Computed values

Crystal  Space group  Case  Method  Remark  Result
substitutional Zr on an Al site near the amorphous ZrO2/amorphous Al2O3 interface  -  d = 1.0 Å from interface 1 into a-Al2O3, local coordination 5 × O  HSE06  one site in one model; a metastable level; the glass itself may hold the carrier; this method missed its lab check; includes rebonding  vertical CTL (0 → +1) referenced to the VBM of a-ZrO2 3.13 eV; reorganisation energy released in charge state +1 after vertical charge transition from 0 1.68 eV; configuration coordinate displacement ΔQ for the +1/0 transition 6.6 amu^½ Å
VSi2  P6222  F migration by the interstitial mechanism, at the highest saddle for diffusion in three dimensions, F next to 2 Si and 1 V  r2SCAN  -  lower vibrational energy ħω of F perpendicular to the migration path (host atoms fixed) 48 meV; vibrational quantum of F for the higher of two modes orthogonal to the reaction coordinate (rigid host) 73 meV
tetragonal Al3Nb  No. 139  vacancy-mediated Rh diffusion, occupying the Al lattice site, associated with a missing Al atom  PBEsol on r2SCAN geometries  not checked against measurements  solute–vacancy binding energy (positive = attractive) -0.24 eV
Si dangling bond (backed by one Ge, one O and one Si) with added SH near the interface of HfO2/SiO2 on Si0.5Ge0.5(001) strained to Si  -  0.6 Å from interface 1 into the Si0.5Ge0.5, whose upper (001) face abuts SiO2  HISS  one site in one model; shallow levels aren't counted; a lower structure may be missing  lowest-energy charge state over the entire Si0.5Ge0.5 bandgap 0.00 e
Si(100)-(2×1), with one H on each dimer atom  -  band of the skeletal bend at CH bonded to two C (the lower in wavenumber of 2 such; one mode per cell) at the reacting site after the step Si-H* + CoCp2 → Si-C5H5* + CoH(C5H5), 1.2 nm² cell  rev-vdW-DF2  the product may have lower forms  harm. freq. 559 cm^-1
a-InGaZnO (In:Ga:Zn = 2:1:3)  -  Zn atom (bonded to 4 O at 1.94 to 2.04 Å), pristine, quenched model 4  HSE06 on r2SCAN geometries  such values missed their lab check; a learned potential made the glass  zinc-67 quadrupolar coupling C_Q -22.2 MHz
Pca2₁ ZrO2 with 12.5% Sc on cation sites, compensated by vacancies on 3.12% of O sites  -  single-domain (001) epitaxial film at 0% in-plane biaxial strain, single Zr28Sc4O62 SQS, 1 ∥ long axis, 3 ∥ polarization defined relative to the fluorite phase  PBEsol  not checked against measurements; functionals disagree widely  piezoelectric modulus d33,f of a laterally clamped film along the surface normal -0.99 pm/V
gas-phase proton-transfer reaction MoCl5 + CH3CH2OH → Mo(CH3CH2O)Cl4 + HCl  -  -  ωB97M-V//ωB97X-D3(BJ)  -  Eckart transmission coefficient for the highest-energy transition state at 100 °C 1; Eckart transmission coefficient for the highest-energy transition state at 200 °C 1; Eckart transmission coefficient for the highest-energy transition state at 300 °C 1; Eckart transmission coefficient for the highest-energy transition state at 400 °C 1
Nb2N  P-31m  Sn migration by the vacancy mechanism, on Nb's site, paired with a vacancy of Nb  PBEsol on r2SCAN geometries  not checked against measurements; activation energies built on it missed their lab check  barrier to migration parallel to the (001) plane 3.56 eV; upper limit on the migration energy for diffusion in all three dimensions 3.90 eV; highest saddle-point energy for solute jumps, relative to the most stable solute–vacancy pair 1.09 eV
reaction TiCpCl3(g) + 1/2 Si2Cl6(g) + 7/2 H2(g) → TiSi(s) + CpH(g) + 6 HCl(g)  -  -  r2SCAN+rVV10//rev-vdW-DF2  this method missed its lab check, putting depositions too far uphill  reaction energy without zero-point or thermal corrections 5.82 eV; reaction free energy at 200 °C with each gas at 1 bar 4.37 eV; reaction free energy at 300 °C with each gas at 1 bar 4.06 eV; reaction free energy at 400 °C with each gas at 1 bar 3.77 eV
orthorhombic NiSi  No. 62  freestanding 1.28-nm-thick (100)-oriented thin film, 20-atomic-layer slab, Si-terminated on both sides, unrelaxed spacing of 0.87 Å to the subsurface Ni layer, ordered Cl adlayer of 5.4 atoms/nm² on the top surface  RPBE on rescaled r2SCAN geometries  this method missed its lab check on elements' work functions  electron work function W, mean of the top and bottom sides 4.63 eV
hexagonal NbB2  No. 191  one excess Ag atom, on a B site, having kicked out the B atom  r2SCAN  -  Ag site moment, m(Ag) 0 μ_B; V_rel 25.2 Å3; nearest Ag–B separation 2.04 Å; nearest Ag–Nb separation 2.62 Å
elementary step Rh(acac)3* → Rh(CH3C(O)CHC(CH2)O)(acac)2* + H* on Rh(211) with 5.6 Al nm⁻² preadsorbed  -  1.78 nm² cell, acac: acetylacetonate  rev-vdW-DF2  -  TS C···H distance (bond cleavage) 1.48 Å; magnitude of the imaginary vibrational wavenumber at the saddle point, slab kept rigid 907 cm^-1; q_Bader(ads) at the TS -1.33 e; ΔE_ZPE‡ for the forward reaction -0.15 eV
perovskite BaZrO3:Mg,Nb (1 Mg_Zr + 2 Nb_Zr per 8 f.u.)  -  space group P4/m, lowest-energy configuration sampled, fully relaxed at zero pressure  DD-PBE0 on r2SCAN+rVV10 geometries  not checked against measurements; its symmetry isn't settled  computed band gap 4.42 eV
amorphous In-Ga-Zn oxide (In:Ga:Zn = 2:3:1)  -  O atom (neighbours Ga at 1.88 Å (which has 4 O), In at 2.05 Å (5 O), In at 2.36 Å (7 O), In at 2.44 Å (6 O); 2.31 Å from the defect) at an O vacancy (charge +2; the missing O was bonded to 3 In and 1 Ga; nearest metals In at 2.4 Å, In at 2.4 Å, In at 2.5 Å, Ga at 2.6 Å and Ga at 2.6 Å)  r2SCAN ΔSCF  not checked against measurements; a learned potential made the glass; includes a lasting rearrangement of the glass; without the cell's charged background, about 0.2 eV higher per unit of positive charge  EB(O 1s) − ⟨EB(O 1s, defect-free film)⟩ 0.24 eV
a-InGaZnO (In:Ga:Zn = 1:3:2)  -  In atom (with a share of the trapped electrons; neighbours O at 2.17, 2.24, 2.31, 2.40 and 2.61 Å; nearest metal Zn at 2.62 Å; 2.95 Å from the defect) at interstitial H (charge -1; as a hydroxyl; nearest metals Zn at 2.4 Å, Ga at 2.4 Å, In at 2.7 Å, Zn at 2.8 Å and Zn at 2.8 Å)  r2SCAN  such values missed their lab check, which had only other elements; a learned potential made the glass; metals trap two of the electrons, and in HSE06 such forms are almost never as stable as charge +1  ¹¹⁵In nuclear quadrupole coupling constant (C_Q) -333 MHz; EFG asymmetry parameter η 0.71
cluster of 5 Re atoms on the clean W termination of WC(0001)  -  not reacted with the substrate  PBEsol  the same calculation in r2SCAN+rVV10 missed its lab check  heaped or upright minus flat-lying energy difference 1.21 eV
bare (001) surface of monoclinic HfO2  -  O atom (in HO2; bonded to O, and to Hf of the surface) of reacted H2O2 (split into HO2 (on Hf) and H (on O)), θ = 0.95 nm⁻²  r2SCAN on r2SCAN+rVV10 geometries  the surface is metastable, as it has a lower form; other products may be lower  ground-state q_Bader(O) -0.64 e
reaction Ir(MeCp)(chd)* → Ir(cyclo[C(CH2)CHCHCHCH])(chd)* + H* on Ir(211)  -  chd: 1,3-cyclohexadiene  rev-vdW-DF2  this method missed its lab check; an adsorbate's ring lies on the surface, and has nearly left its metal  activation energy from the adsorbed reactant 1.42 eV
rhombohedral Bi2Se3  -  Ag in an interstitial position (Ag_i), using elemental reference phases for the atomic chemical potentials  rev-vdW-DF2 with HSE06 band edges  a lower state may be missing; not checked against measurements  defect formation energy at mid-gap 0.20 eV; thermodynamically stable charge state at EF = E_VBM + Eg/2 1 e
clean Au(111) single-crystal surface  -  ordered monolayer of the carboxylic acid C12H24O3 (R-COOH → RCOO* + ½ H2, R = 11-hydroxyundecyl), grafting density 4.58 molecules/nm², 1 per simulation cell  optB88-vdW on rev-vdW-DF2 geometries  this kind of calculation missed its lab check; such changes were mostly too negative; noisy by about 0.05 eV; without the herringbone reconstruction  ΔΦ -0.46 eV
breaking of the Si-O bond in a cluster model of SiO2, Si(OH)2F-OSiH3, on reaction with HF2⁻ in the aqueous phase  -  microsolvated by 6 extra waters, 1 mol/L etchant, associative route  ωB97M-V/SMD//B3LYP-D4  this method missed its lab check  effective activation Gibbs energy at 25 °C (maximum rise above the lowest preceding minimum, reactants included) 37.1 kJ mol⁻¹; log10 k (Eyring, per bond, k in s⁻¹, 25 °C, 1 M etchant) 6.3; common logarithm of the per-bond second-order rate constant k2 in L mol⁻¹ s⁻¹ (Eyring theory, 25 °C, infinite dilution) 6.3
orthorhombic ZnMgO2  No. 26  Si substitutional on Zn (Si_Zn), atomically ordered alloy  DD-RSH-CAM  this charge state isn't settled  shortest Si–O separation, defect charge +2 1.65 Å; silicon displacement from the lattice site in the +2 charge state 0.02 Å
six-coordinate site of α-AlF3(01-12)  -  ligand transfer F* + BBr3 → Br* + BFBr2, which hands Br to a top Al atom (originally bonded to 6 F), 1.92 nm^2 surface supercell  transition-state theory on r2SCAN+rVV10  this method missed its lab check on barriers; the products lie above the transition state  log10 of the gas-surface reaction rate per open site in s⁻¹ at 1 Torr and 350 °C, gas phase as the initial state 4.0; common logarithm of the elementary-step rate constant in s⁻¹ at 150 °C, referenced to the adsorbed state 5.7; common logarithm of the elementary-step rate constant in s⁻¹ at 250 °C, referenced to the adsorbed state 7.2; common logarithm of the elementary-step rate constant in s⁻¹ at 350 °C, referenced to the adsorbed state 8.1
a-AlOF  -  ligand transfer F* + B(CH3)3 → CH3* + BF(CH3)2, which hands CH3 to a top Al atom (originally bonded to 4 F and 2 O), 1.39 nm^2 surface supercell  RPBE//r2SCAN+rVV10  not checked against measurements; one site of one small amorphous model; the starting site has a lower form  E_ads of the reactant prior to reaction (more negative = stronger binding) 0.55 eV; reaction energy from the separated reactants to the separated products 0.94 eV; reaction energy before product desorption, relative to the separated reactants 2.01 eV
interstitial H in the GeO2/Ge(001) interface region  -  amorphous GeO2 layer, 5.0 Å away from interface 1, bonded to 1 oxygen atom(s) when the charge is +1 and 1 when it is -1  TASK  one site in one model; shallow levels aren't counted; includes a wider rearrangement of the stack; the H stays a proton, with its electrons on the stack's own atoms; its depth differs with its charge  stable charge state q for EF = EV (Ge) 1 e; thermodynamically stable charge state for EF at the Ge CBM -1 e
zinc-blende InP  F-43m  Si on In's site next to interstitial H, charge 0, atom: P with 1 Si at 2.30 Å and 3 In at 2.59 Å, 2.3 Å from the defect  r2SCAN  -  P Bader charge q (ground state) -1.00 e; defect-induced change in the Bader charge on phosphorus -0.18 e
zincblende AlP  -  Cr substitutional on Al (Cr_Al), net charge: +1, number of unpaired electrons: 2  PBEsol  -  Cr–P distance to the 4 nearest P neighbors 2.29 Å; stretching force constant between chromium and each of its 4 nearest phosphorus atoms 7.8 eV/Å²
cubic NiSi2  No. 225  interstitial Ti diffusion  r2SCAN  -  Q_Bader(Ti), lowest-energy state 1.08 e; μ(Ti) in the lowest-energy state 0 μ_B; defect-induced volume change upon relaxation, lowest-energy state 12.9 Å3; shortest Ti–Si interatomic distance in the most stable configuration 2.46 Å; shortest Ti–Ni interatomic distance in the most stable configuration 2.79 Å
dissociation of adsorbed SiI3CH3 into adsorbed CH3 and SiI3 on the Si-terminated Mo5Si3(110) surface  -  -  rev-vdW-DF2  not checked against measurements  energy of reaction with all species adsorbed separately -1.08 eV
cuprite Cu2O  -  Cl–vacancy complex (Cl_O–Vac_O), ground-state configuration in each charge state  HSEsol  the supercell may bias an open shell's anisotropy; not checked against measurements  lowest principal value of the force dipole tensor at defect charge q = 0 (positive when it dilates the crystal) -11.1 eV; intermediate principal elastic dipole component, charge 0 (sign convention: positive = expansive) -10.6 eV; P1 in the 0 charge state (elastic dipole principal values ordered P1 ≥ P2 ≥ P3, positive for dilatation of the crystal) -1.4 eV
HCOOH* → HCOO* + H* on Mo(110) precovered with 7.1 CO/nm²  -  cell cross-section 1.12 nm^2  r2SCAN+rVV10//rev-vdW-DF2  the same calculation in rev-vdW-DF2 missed its lab check on clean surfaces' barriers; the layer rearranges into a higher form than its reference, and a lower one may exist; any barrier to entering the layer is left out  ETS relative to the gas-phase reactant -0.95 eV